DFT results

transition-state theory on rev-vdW-DF2//r2SCAN+rVV10 run on amorphous SiO2 surface with an OH density of 4.1 nm⁻², reaction O-H* + Ru(acac)2(CO)2 → O-Ru(acac)(CO)2* + Hacac (Ru(acac)2(CO)2 = bis(acetylacetonato)dicarbonylruthenium) at a full inhibitor layer of bis(dimethylamino)dimethylsilane (bound by SiMe2(NMe2)2 + H* → SiC4H12N* + C2H7N; 2.1 per nm²), less one molecule per cell,, 1.45 nm² supercell, gas pressure 10 Pa (remark: not checked against measurements; one patch of a glass that a learned potential made; the reference layer relaxed to a lower form; the slab has a lower form; with estimated vibrations) finished: Arrhenius E_a of the reaction from the adsorbed state at 250 °C = 1.84 eV, base-10 logarithm of the unimolecular rate constant from the adsorbed state in s⁻¹ at 250 °C = -6.0, log10 of the reverse rate constant in s⁻¹ at 250 °C = 7.5, Arrhenius activation energy for desorption of the gaseous product at 250 °C = 0.67 eV, log10 k_des (k_des in s⁻¹) for the gaseous product at 250 °C = 12.4, log10 of the reactive uptake coefficient at 250 °C = -16.6